First-principles data

When NaAlSSe (R3m) is calculated with LDA, the electron band mass is 0.19 m_0.
When orthorhombic Mo3Fe3Ge2 (Pmmm, orthorhombic) is calculated with PBE, the V/N is 13.9 A^3/atom.
When tetragonal Pb2ZrTiO6 (PZT 50/50) (P4/mmm, tetragonal) is calculated with HSE06, the calculated VBM–CBM gap is 3.32 eV.
We ran PBE+U on trigonal Rb2Co2Si2O7 (P-31m, trigonal) and found that its formation energy from the elements is -2.18 eV/atom.